Simulation summary

The Zr–Sc complex (Zr_Al–Sc_Al) in 2H-AlN (charge 0, spin 1/2, about C1 symmetry, nucleus: Al with 4 N at 1.86 to 1.91 Å, 3.08 Å from the atom with the most spin) was studied in HSE06 hybrid DFT, where its quadrupole coupling eQVzz/h of ²⁷Al equals 3.38 MHz, its field-gradient asymmetry η equals 0.57, its net spin on the atom (in its Voronoi cell) equals 0.071 electrons, its net p spin on the atom (in its PAW sphere) equals 0.006 electrons and its net d spin on the atom (in its PAW sphere) equals 0.008 electrons. The Zr–F complex (Zr_Al–F_O) in alpha-Al₂O₃ (charge -1, spin 1/2, about C1 symmetry, nucleus: Al with 5 O at 1.89 to 2.05 Å, 3.06 Å from the atom with the most spin) was studied in DD-PBE0 on HSE06 geometries, where its quadrupole coupling eQVzz/h of ²⁷Al equals -10.7 MHz and its net spin on the atom (in its Voronoi cell) equals 0.014 electrons.